Calculated properties

Within PET-OMAD-S (machine-learned potential), GeSn5N8 (F-43m) is found to have a formation energy of 0.06 eV atom⁻¹. Within GGA-PBE, NaLiIn2Te2 (P-3m1) is found to have a formation energy of -0.36 eV atom⁻¹. BaMg2Bi2 (P-3m1) was studied in WC (remark: doubtful: it includes the strain energy of another functional's geometry), where its formation energy equals -0.66 eV atom⁻¹. In4LiF5 (R-3m) was studied in SevenNet-0 (machine-learned potential), where its formation energy equals -1.72 eV atom⁻¹. Within GGA-PBE, PrZrFeGe4 (Cmcm) is found to have a formation energy of -0.52 eV atom⁻¹. Pb2HfTiO6 (P4/mmm) was studied in LDA (remark: doubtful: it includes the strain energy of another functional's geometry), where its formation energy equals -2.76 eV atom⁻¹. RuNiAl2 (P4/mmm) was studied in LAK (remark: doubtful: it includes the strain energy of another functional's geometry), where its formation energy equals -0.71 eV atom⁻¹. Al2SiO5 (Cmcm) was studied in LDA (remark: doubtful: it includes the strain energy of another functional's geometry), where its formation energy equals -3.21 eV atom⁻¹. Experiment gives Al2SiO5 (phase not stated) a formation enthalpy of -3.358 eV/atom (298 K). MoSiC2 (P63mc) was studied in GGA-PBE, where its formation energy equals 0.25 eV atom⁻¹. Within vdW-DF-cx, BiPTe (P3m1) is found to have a formation energy of 0.07 eV atom⁻¹. Within SevenNet-0 (machine-learned potential), YAg3 (Fm-3m) is found to have a formation energy of -0.25 eV atom⁻¹. Within MS2, AuPb4 (Ccce) (started as Ccce) is found to have a formation energy of -0.04 eV atom⁻¹. VNbAs2Cl2 (P2/m) was studied in GGA-PBEsol, where its formation energy equals -0.65 eV atom⁻¹. Within PBE+D3(BJ), VWS4 (P-3m1) is found to have a formation energy of -0.97 eV atom⁻¹. Within MACE-MPA-0+D3(BJ) (machine-learned potential), K2TaNbO6 (Pm) is found to have a formation energy of -2.77 eV atom⁻¹. Within SevenNet-l3i5 (machine-learned potential), Ge2Sc2STe4 (Cm) is found to have a formation energy of -0.73 eV atom⁻¹. SrCaHf2O6 (P4/mmm) was studied in GGA-PBE (remark: doubtful: it includes the strain energy of another functional's geometry), where its formation energy equals -3.33 eV atom⁻¹. Ag4CoNi3O8 (C2/m) was studied in PBE+U, where its formation energy equals -0.73 eV atom⁻¹. Within GGA-PBEsol, Hg3S2Se (I-4m2) is found to have a formation energy of -0.18 eV atom⁻¹. Within GGA-PBE, TiWO5 (Pmn21) (remark: doubtful: it includes the strain energy of another functional's geometry) is found to have a formation energy of -2.49 eV atom⁻¹. Hg4S3Se (Pm) was studied in GGA-PBE, where its formation energy equals -0.42 eV atom⁻¹. Within AM05, HfTiGe2O8 (I-4) (remark: doubtful: it includes the strain energy of another functional's geometry) is found to have a formation energy of -2.44 eV atom⁻¹. Within PBE+rVV10L, Mg6S5Se (P3m1) (remark: doubtful: it includes the strain energy of another functional's geometry) is found to have a formation energy of -1.42 eV atom⁻¹. CdAsTe3 (C2/m) was studied in RPBE+D3 (remark: doubtful: it includes the strain energy of another functional's geometry), where its formation energy equals -0.05 eV atom⁻¹. TbNiGe3 (Cmmm) was studied in GGA-PBE, where its formation energy equals -0.58 eV atom⁻¹. SrPbNb2O6 (P4/mmm) was studied in GGA-PBE (remark: doubtful: it includes the strain energy of another functional's geometry), where its formation energy equals -2.34 eV atom⁻¹. TiNb2Si6 (C222) was studied in SCAN (remark: doubtful: it includes the strain energy of another functional's geometry), where its formation energy equals -0.52 eV atom⁻¹. Within MACE-MPA-0 (machine-learned potential), Pb3GeO4 (Cm) (remark: doubtful: it includes the strain energy of another functional's geometry) is found to have a formation energy of -1.19 eV atom⁻¹. HgPbTe2 (P4/mmm) was studied in PET-MAD-S 1.6 (machine-learned potential), where its formation energy equals -0.25 eV atom⁻¹. Mg4ZnO5 (I4/mmm) was studied in GGA-PBEsol, where its formation energy equals -2.50 eV atom⁻¹. TaHfCN (R3m) was studied in r²SCAN (remark: doubtful: it includes the strain energy of another functional's geometry), where its formation energy equals -1.26 eV atom⁻¹. Within r²SCAN, Lu2ScTiO6 (I4/m) (remark: doubtful: it includes the strain energy of another functional's geometry) is found to have a formation energy of -3.40 eV atom⁻¹.